{"formula": "amorphous InGaZnO4 (cooled at 270 K/ps)", "case": "O atom (bonded to 1 Ga and 2 Zn; to 1 In, 1 Ga and 1 Zn without the defect; 3.63 Å from the defect) at interstitial H (charge -1; as a hydroxyl; nearest metals Zn at 2.5 Å, Ga at 2.8 Å, In at 2.9 Å, Zn at 3.0 Å and Ga at 3.1 Å)", "xc": "HSE06 on r2SCAN geometries", "remark": "such values missed their lab check; a learned potential made the glass; metals trap two of the electrons, and in HSE06 such forms are almost never as stable as charge +1; includes a lasting rearrangement of the glass; the sign means little, as η is near 1", "C_Q(¹⁷O) [MHz]": -5.03}